* Zr2TcCo in Fm-3m: r2SCAN meta-GGA shear modulus G 74 GPa, Young's modulus 192 GPa